zincblende GaAs, S incorporated on the As sublattice paired with the Ga vacancy (SAs–VGa), charge state -2, C_3v symmetry; r²SCAN; mean S–Ga distance over 3 neighbors of the defect S atom in a 64-site cell with one k-point: 2.381 angstrom; total spin moment m_spin: 0 Bohr magnetons
β-ZrF4(100), reaction Zr(dmae)2* + F* + Hdmae(g) → Zr(dmae)3* + HF(g) (dmae = 2-dimethylaminoethoxide) at a top Zr atom (originally bonded to 6 F), 1.54 nm² cell; HSE06-D3(BJ)//r2SCAN+rVV10 (remark: not checked against measurements; a state may be metastable); ligand-uptake reaction energy: 0.49 eV
4H-SiC(0001), with one OH on each top Si atom, reaction O-H* + Ti(NMe2)4 → O-Ti(NMe2)3* + HNMe2 (first ligand exchange), 0.98 nm² cell; ωB97M-V//r2SCAN+rVV10 (remark: not checked against measurements; includes a rearrangement after desorption; on the hexagonally stacked one of this polytype's two terraces); E_des (product): -0.29 eV
TiN(100) (clean surface), C atom (bonded to N and 4 Ti of the surface) of reacted CF (split into C (on N and Ti) and F (on Ti)), 0.86 nm⁻² coverage; r2SCAN ΔSCF on r2SCAN+rVV10 geometries (remark: not checked against measurements; other products may be lower); EB(C 1s) + Φ(adsorbate-free surface) − EB(C 1s of C bonded to 4 H in gas-phase CH4): -4.87 eV; initial-state C 1s binding energy shift (vs. C bound to 4 H in gaseous CH4, work function of the adsorbate-free surface added): 0.39 eV; final-state (FS) term of the C 1s CLS (ref. C bound to 4 H in CH4 gas, adsorbate-free surface WF added): -5.26 eV
hydroxylated monoclinic HfO2(-111), with 2.3 terminal OH, 2.3 bridging OH and 2.3 H2O per nm², Al atom (in C2H6Al; bonded to 2 C, and to 2 O of the surface) of the adsorbed product of the step O-H* + AlMe3 → O-AlMe2* + CH4, coverage 0.76 per nm²; r2SCAN on r2SCAN+rVV10 geometries (remark: the product may have lower forms); Q_Bader of Al (ground state): 2.38 e; Bader charge on Al in the core-hole state, including the charge of the hole: 2.60 e; core-hole-induced increase in the adsorbate's Bader electron count (overestimates CT): 0.25
alpha-Al2O3 (R-3c), Rh on Al's site, charge -3, spin 1/2, about C1 symmetry, nucleus: Al with 6 O at 1.77 to 2.04 Å, 3.02 Å from the atom with the most spin; r2SCAN on HSE06 geometries (remark: this charge is never the stable one; the isotropic part lacks core polarization); isotropic hyperfine parameter a for ²⁷Al: 6.69 MHz; b(²⁷Al) = (A∥ − A_iso)/2: 0.80 MHz
low-cristobalite SiO2(101) (single-silanol coverage: 4.9 nm⁻²), band of the Si-O stretch of O bonded to Ge and Si (mixed with the Ge-O stretch of O bonded to Ge and Si; one mode per cell) at the reacting site after the step Ge-O-H* + Hf(NMe2)4 → Ge-O-Hf(NMe2)3* + HNMe2 (earlier: GeCl4 binds at O-H and loses Cl as HCl, then H2O replaces the grafted group's Cl with OH, releasing HCl (three times)), cell area 1.6 nm²; rev-vdW-DF2 (remark: not checked against measurements; the product may have lower forms); out-of-plane IR intensity per cell: 220 km/mol
reaction 6 Al(C2H5)3(g) + 1/2 [ScI3]2(g) → Al3Sc(s) + 3 Al(C2H5)2I(g) + 6 C2H4(g) + 6 C2H6(g); ωB97M(2) with measured sublimation enthalpies and rev-vdW-DF2's formation energy of the solid (remark: the same calculation in ωB97M-V missed its lab check); reaction enthalpy ΔH at T = 298 K: 0.57 eV
RuTi (Pm-3m), Cl at a vacancy trap on the Ru sublattice, Cl adjacent to 4 Ti and 1 Ru; r²SCAN (remark: rough, from a coarse k-mesh); relaxation volume ΔV_rel: 6.7 Å³
amorphous In-Zn-O with In:Zn = 1:5, Zn atom (bonded to 4 O; 3.67 Å from the defect) at an O vacancy (charge +2; the missing O was bonded to 4 Zn; nearest metals Zn at 1.9 Å, Zn at 2.2 Å, Zn at 2.5 Å, Zn at 2.5 Å and Zn at 3.3 Å); LAK on r2SCAN geometries (remark: such values missed their lab check; a learned potential made the glass; the sign means little, as η is near 1); nuclear quadrupole coupling constant C_Q of ⁶⁷Zn: 17.8 MHz
the reaction MoCp(NO)* → Mo(NO)* + (Cp)* on Mo(111); RPBE//rev-vdW-DF2 (remark: this method puts whole depositions too far uphill); energy of reaction with all species adsorbed separately: -0.18 eV
added nitrogen atom in amorphous Ta50Si20N30, in one cell, at the most stable site, with nearby atoms Si 1.72, Ta 2.03, Ta 2.15, Ta 2.16 Å away, without zero-point energy; r²SCAN (remark: not checked against measurements; a learned potential made the glass); lowest site solution energy per atom referenced to gaseous N2: -1.13 eV
the reaction CH3Cl* → CH3* + Cl* on Al/Ru-terminated RuAl(110); optB88-vdW//rev-vdW-DF2 (remark: not checked against measurements); energy of reaction with all species adsorbed separately: -1.23 eV
monoclinic ZrO2 (P21/c), Be incorporated on the Zr sublattice (BeZr), spin state with total moment 0 μB for defect charge 0 and 1 μB for defect charge -1, metastable form of the defect at charge -1; DD-r2SCAN (remark: it has rearranged away from the named sites; the same atoms are lower as another defect; one charge is never the lowest (negative U); one vibration describes it poorly; such values missed their lab check); effective vibrational quantum ħΩ at charge 0 along the generalized coordinate Q between charge states 0 and -1: 104 meV; effective vibrational quantum ħΩ at charge -1 along the generalized coordinate Q between charge states 0 and -1: 41 meV
wurtzite AlN (P63mc), Ge on Al's site next to a vacancy of N, net spin 1 μB at charge -1 and 0 μB at charge -2, in a metastable form at charge -2; HSE (remark: one charge is never the lowest (negative U); such energies were too low in their lab check); optical ionization energy (vertical) for electron detrapping from charge -2: 1.36 eV; vertical photoluminescence energy for hole capture at charge -2: 4.23 eV
S/ZrN(100) with 19.1 S atoms nm⁻² adsorbed on the originally clean surface, removal of one surface atom as Zr(g), 0.84 nm² surface cell; r2SCAN+rVV10 (remark: not checked against measurements; a rebuilt layer, which a real surface needn't reach; an upper bound; its electronic state is in doubt; the slab may be too thin); energy cost of removal at the easiest site found, with any ligands abstracted from the surface: 11.59 eV
reaction SiHCl3* → SiCl3* + H* on Si-terminated PtSi(011) (axes b < a < c) precovered with 5.1 F per nm², surface cell area 1.58 nm²; r2SCAN+rVV10//rev-vdW-DF2 (remark: the same calculation in rev-vdW-DF2 missed its lab check on clean surfaces' barriers); reaction barrier measured from the adsorbed reactant: 0.80 eV; transition-state level on the energy profile, with the gas-phase reactant as zero: 0.37 eV
rock-salt CaO with 8 Ba for Ca in 16 formula units, one quasi-random cell, stress-free; GGA-PBEsol (remark: not checked against measurements); excess energy relative to 0.5 rock-salt CaO and 0.5 rock-salt BaO: 205.8 meV per formula unit
the reaction Ir(MeCp)(cod)* → Ir(cyclo[C(CH2)CHCHCHCH])(cod)* + H* on Ir(211) precovered with 1.1 (MeCp) per nm², 1.82 nm² cell, cod: 1,5-cyclooctadiene; optB88-vdW//rev-vdW-DF2 (remark: the same calculation in rev-vdW-DF2 missed its lab check on clean surfaces' barriers; an adsorbate's ring lies on the surface, and has nearly left its metal); reaction barrier measured from the adsorbed reactant: 0.57 eV
amorphous In-Ga-O with In:Ga = 1:2, In atom (bonded to 6 O; 3.55 Å from the defect) at an O vacancy (charge +2; the missing O was bonded to 2 In and 1 Ga; nearest metals Ga at 2.2 Å, In at 2.5 Å, Ga at 2.5 Å, In at 2.9 Å and In at 3.5 Å); r²SCAN (remark: such values missed their lab check, which had only other elements; a learned potential made the glass); ¹¹⁵In NQCC (C_Q): 172 MHz; asymmetry parameter η of the electric field gradient tensor: 0.56
C on Si's site near the interface of SiO2 on Si0.75Ge0.25(001) strained to Si, 1.1 Å into the amorphous SiO2 from interface 1, at a site bonded to 4 O, Fermi level at the VBM of Si0.75Ge0.25, against graphite and Si; r²SCAN (remark: one site in one model; not checked against measurements); formation energy, charge state 0: 7.43 eV
amorphous In-Ga-Zn-O (In:Ga:Zn = 1:4:1), O atom (bonded to 1 In, 1 Ga and 1 Zn at 1.82 to 2.12 Å), melt-quench model no. 6, without defects; r2SCAN with semicore states (remark: such values missed their lab check; a learned potential made the glass; the sign means little, as η is near 1); ¹⁷O NMR quadrupolar coupling parameter C_Q: -4.36 MHz
β-Ga2O3, Fe incorporated on the Ga sublattice paired with Zr incorporated on the Ga sublattice (FeGa–ZrGa), energetically preferred configuration in each charge state; DD-r2SCAN (remark: not checked against measurements); (1+/0) defect level above the top of the valence band: 4.07 eV; pressure dependence of the (+1/0) level above EV, d(ET − EV)/dP: 17 meV/GPa; pressure coefficient of EC − ε(+1/0): 28 meV/GPa
amorphous In-Ga-O with In:Ga = 2:1, O atom (of a hydroxyl; neighbours In at 2.23 Å (which has 6 O), In at 2.26 Å (5 O); H at 0.971 Å; 0.97 Å from the defect) at interstitial H (charge +1; as a hydroxyl; nearest metals In at 2.6 Å, In at 2.6 Å, In at 2.8 Å, Ga at 2.8 Å and Ga at 3.0 Å), 1 eV broadening, energies calibrated against the measured ZnO peak; r2SCAN with half a core hole (remark: not checked against measurements; a learned potential made the glass); O K-edge absorption cross section at the 1st of 3 peaks: 0.64 Mb; maximum cross-section σ_max of O K-edge absorption peak 2 of 3: 1.50 Mb; photoabsorption cross-section σ at the 3rd of 3 O K-edge peaks: 0.41 Mb
CuAu-I ordered In0.5Ga0.5As, Rh incorporated on the Ga sublattice (RhGa), N↑ − N↓ equivalent to 1 μB at q = +1 and 2 μB at q = 0; r²SCAN (remark: the spin is unsure; from an extrapolated curve; such barriers missed their lab check, and real ones can be far lower); hole capture barrier Eb (classical, CCD, initial charge state q = 0): 0.03 eV
rutile SnO2 (P42/mnm), Cd on Sn's site, charge -1, spin 1/2, about C2h symmetry, nucleus: Sn with 6 O at 2.04 to 2.07 Å, 2.04 Å from the atom with the most spin, mean of 2 alike; DD-PBE0 on HSE06 geometries (remark: the isotropic part lacks core polarization); isotropic ¹¹⁹Sn hyperfine coupling constant A_iso: 147 MHz; anisotropic ¹¹⁹Sn hyperfine coupling constant b (A∥ = a + 2b): -2.34 MHz
amorphous In-Ga-Zn oxide (In:Ga:Zn = 5:1:3), In atom (with a share of the trapped electrons; neighbours O at 2.07, 2.20, 2.30 and 2.44 Å; nearest metal In at 2.90 Å; 1.64 Å from the defect) at an O vacancy with one H 2.5 Å away (charge -1; as H on metal; the missing O was bonded to 3 In and 1 Zn; the metals nearest to the vacant site are In at 1.6 Å, In at 1.8 Å, Zn at 2.7 Å, In at 2.7 Å and In at 3.3 Å); r²SCAN (remark: not checked against measurements; a learned potential made the glass; metals trap two of the electrons, and in HSE06 such forms are almost never as stable as charge +1; without the cell's charged background, about 0.2 eV higher per unit of positive charge; with the core hole its sign may differ); ΔEB(In 1s, initial state) with respect to the pristine-film In average: 0.46 eV; defect-induced initial-state shift in the In 1s binding energy of the same atom: 0.21 eV
ZnInGaO4 (R3m), Ge on In's site, ordered model, charge +1, no free-carrier scattering, 1e20 defects/cm³, 300 K, relaxation-time approximation; HSE06 (partly with r2SCAN force constants) + T-matrix and Boltzmann transport (remark: the same calculation in r2SCAN missed its lab check on dopants that give free carriers; the defect's scattering is probably a little low; the real, disordered material conducts heat much less well); MFP below which phonons contribute 50% of the lattice thermal conductivity: 170 nm
MgZnO2, Pmc2₁ phase, with 6.25% of Zn replaced by Hf (1.3 × 10^21 cm^-3), ordered alloy, neutral dopants in a periodic supercell, undoped r2SCAN lattice parameters, without SOC; HSE06 on r2SCAN geometries (remark: not checked against measurements); calculated band gap Eg of the undoped host: 3.844 eV; calculated minimum filled-to-empty band gap E_gap of the doped material across the Brillouin-zone sampling points: 1.192 eV
h-BN (P63/mmc), C on B's site next to a vacancy of N, at the measured lattice, charge +1, spin 1/2, about C2v symmetry, nucleus: N with 3 B at 1.42 to 1.45 Å, 4.03 Å from the atom with the most spin, mean of 2 alike; HSE; p-orbital spin population in the atom's PAW sphere: 0.013 electrons
SiH3N(CH3)2/TaSi2(10-12) (Si-terminated, Si precoverage 11.8 nm⁻²), surface cell area 1.53 nm²; RPBE//rev-vdW-DF2 (remark: the same calculation in rev-vdW-DF2 missed its lab check on clean surfaces; an adsorbed state may be short-lived; it binds differently on the clean surface); E_ads − E_ads(clean surface), positive if weaker: 0.41 eV
perovskite SrZrO3 with 1 N for O and 1 F for O in 8 formula units, lowest arrangement found, stress-free, space group P1, pseudocubic axes a ≤ b ≤ c; DFT-LDA (remark: the same calculation in PBEsol on the r2SCAN+rVV10 structure missed its lab check); ε∞,aa: 4.63; ε^∞_bb: 4.68; optical-frequency dielectric constant for E ∥ c: 4.71